[r²SCAN] LaYAl2O6 [Pmn21]: calculated density = 5.93 g/cc, energy relative to competing phases = 25 meV per atom, cohesive energy (E_coh) = 6.83 eV per atom
[r²SCAN+rVV10] ThOs4Sb12 [Im-3]: calculated density = 10.10 g/cc, energy relative to competing phases = -14 meV per atom, cohesive energy (E_coh) = 4.59 eV per atom